Computed values

| Crystal | Space group | System | Method | Remark | Result |
|---|---|---|---|---|---|
| U4Zr5C9 | P-31m | - | DFT (r2SCAN) | - | D_calc 9.89 g/cc; signed distance to the hull of all other phases (positive above) 9 meV per atom; E_coh per atom 7.28 eV/atom; N(EF) 0.51 per eV per atom |
| tetragonal NaLi4Mg4Zn5BeAl5Te20 | I-4, #82 | - | DFT (r2SCAN) | - | D_calc 4.35 g/cc; signed distance to the hull of all other phases (positive above) 24 meV per atom; E_coh per atom 3.00 eV/atom |
| rhombohedral AlSiSe | R-3m, #166 | - | r2SCAN+rVV10 | - | D_calc 3.17 g/cc; signed distance to the hull of all other phases (positive above) -18 meV per atom; E_coh per atom 4.33 eV/atom |
| monoclinic Ca3Gd9Al13Si7O44N4 | C2, #5 | - | DFT (r2SCAN) | the magnetic order is undecided | magnetization M 0.09 μ_B/atom |
| BiPtTe | Pca21 | - | DFT (r2SCAN) | - | modulus of rigidity (G) 37 GPa; Young's modulus of elasticity 98 GPa |
| tetragonal Pd4Cd3Al | P4/mmm, #123 | - | DFT (r2SCAN) | - | formation enthalpy -0.54 eV/atom |
| tetragonal Sr2La2Cu2CoO10 | I4/mmm, #139 | - | DFT (r2SCAN) | - | formation enthalpy -2.25 eV/atom |
| trigonal Cr4Si2O9F2 | P321, #150 | (0001) face | r2SCAN+U+rVV10 | - | ionisation energy 8.17 eV |
| MnPd5Cd2 | C2/m | (001) surface | DFT (r2SCAN) | - | adsorption energy of intact H2S (r²SCAN) -0.38 eV |
| Ca2ZnSi2O7 | P-421m | - | r2SCAN+U, scaled to measurement | - | photoluminescence (PL) emission energy of divalent manganese from r2SCAN with a Hubbard U correction 2.43 eV |
| pyrochlore dysprosium dititanate | - | - | DFT (r2SCAN) | - | modulus of rigidity (G) 113 GPa; Young's modulus of elasticity 286 GPa |
| cubic Cu2O(SeO3) (copper oxoselenite) | P213, #198 | - | a learned potential, on slabs that it relaxed and DFT didn't | - | average surface energy of the equilibrium crystal shape from slabs relaxed with a machine-learned potential rather than DFT 0.82 J/m2; fractional contribution of the dominant facet family to the Wulff surface area, using MLFF-relaxed rather than DFT-relaxed slabs 42 %; Wulff shape flatness (MLIP-relaxed slabs, no DFT relaxation) 1; Wulff shape elongation (MLIP-relaxed slabs, no DFT relaxation) 1; Wulff shape sphericity (MLIP-relaxed slabs, no DFT relaxation) 0.95 |
| rhombohedral ZnSnBiSb | R3m, #160 | - | r2SCAN+rVV10 | - | modulus of rigidity (G) 19 GPa; Young's modulus of elasticity 49 GPa |
| triclinic SbSeS5 | P1, #1 | H interstitial | the study of a defect in DD-RSH-CAM (with r2SCAN+rVV10's lattice and size correction) | - | formation energy of interstitial H⁺ with the Fermi level at the valence band maximum (DD-RSH-CAM, H2 gas reference) -0.13 eV |
| tetragonal Ni4Pt2P | P4/mmm, #123 | - | DFT (r2SCAN) | - | D_calc 12.46 g/cc; signed distance to the hull of all other phases (positive above) 66 meV per atom; E_coh per atom 4.99 eV/atom; N(EF) 0.71 per eV per atom |
| cubic La3BiO | Pm-3m, #221 | (100) face | r2SCAN+rVV10 | - | specific surface energy 0.84 J/m2 |